Compound & Case & Functional & Remark & out-of-plane IR intensity per cell [km/mol] \\
\hline
α-cristobalite SiO₂(101) with a surface NH₂ density of 4.9 nm⁻² & band of the antisymmetric Si-C stretch of CH3 bonded to Si (mixed with the rock of CH3 bonded to Si; symmetric Si-N stretch of NH bonded to two Si; the higher in wavenumber of 2 such; one mode per cell) at the reacting site after the step N-H* + SiMe3(NMe2) → N-SiMe3* + HNMe2, 1.6 nm² cell & r2SCAN+rVV10 & not checked against measurements; one of several forms of this termination; the product may have lower forms & 0.0 \\